DFT results

We ran r²SCAN on tetragonal SrCo3O4 (I-42m) and found that its E_form is -1.54 eV per atom.
When tetragonal sodium ferrite (I-42d) is calculated with r2SCAN+U, the E_form is -1.78 eV per atom. Experimentally, Na2Fe2O4 (phase not stated) has a formation enthalpy of -1330.5 kJ/mol (298 K).
We ran r²SCAN on cubic BaFeO3 and found that its E_form is -2.19 eV per atom.
When tetragonal Mn3Co13Be2Si2 (P4/mmm) is calculated with r²SCAN, the E_form is -0.19 eV per atom.